When scandium zirconium nitride (Sc2ZrN3) [Immm, No. 71] is calculated with r2SCAN meta-GGA, the N(E) within ~0.2 eV of E_F is 0.185 states/eV per atom.
When the (100) surface of W3Al8 [C2/m] (4.5 Å film) is calculated with GGA-PBEsol, the E_surf is 2.22 J/m2.
When K2LiSb [Cmcm] is calculated with HSE06 hybrid DFT, the lattice constant a is 10.57 angstrom, the unit-cell edge length b is 8.630 angstrom, the lattice parameter c is 6.268 angstrom, the theoretical density is 2.404 g/cm³, the average distance from each atom to its closest neighbor is 3.119 angstrom and the mean bond length at the K site for 13-fold coordination is 3.873 angstrom.
When a neutral Pd-site vacancy (next to 4 Mg, 6 Pd and 4 Sc) in intermetallic MgSc2Pd3 [P4/mmm, No. 123] (24-atom cell, from the pure elements) is calculated with r2SCAN meta-GGA, the defect formation energy is 2.01 eV.
We ran r2SCAN+SOC on Ru2LaSiAs [I4mm, No. 107] and found that its N(E) within ~0.4 eV of E_F is 0.408 states/eV per atom.
When a neutral In antisite on the Ga site (site 1 of 4) in Ga4InNAs4 [Cm, No. 8] (30-atom cell, from the pure elements) is calculated with SevenNet-0 (machine-learned potential), the defect formation energy is 0.46 eV.
When a (311)-oriented intermetallic Sr2Rh surface [Fm-3m, No. 225] (10.9 Å film) is calculated with SCAN+rVV10 (remark: doubtful: the cells may differ in a second way, such as a distortion that only some of them made, so their differences needn't come from the stated change), the E_vac − E_F is 2.55 eV.
When the (11-20) surface plane of calcium tin telluride (Ca2SnTe3) [P-3m1, No. 164] (11.1 Å film) is calculated with LAK, the IP is 4.14 eV.
We ran DFT-LDA on a neutral Al antisite on the Y site in intermetallic YRhAl5 [P4/mmm, No. 123] (56-atom cell) and found that its N(E) within ~0.4 eV of E_F is 0.301 states/eV per atom.
We ran SCAN+rVV10 on the (100) surface plane of calcium platinum germanide (CaPtGe) [Imm2, No. 44] (8.6 Å film) (remark: doubtful: it includes the strain energy of another functional's geometry) and found that its E_surf is 1.37 J/m2.
When In at the Ti position (5-fold site) in Ti2HfGeO8 [Cm, No. 8] (1 in 6) is calculated with vdW-DF-C09 (remark: doubtful: it includes the strain energy of another functional's geometry), the substitution energy is 7.03 eV.
We ran PET-OMAD-S (machine-learned potential) on the (11-20) surface plane of platinum palladium silver boride (PtPdAgB) [R3m, No. 160] (4.6 Å film) and found that its E_surf is 1.55 J/m2.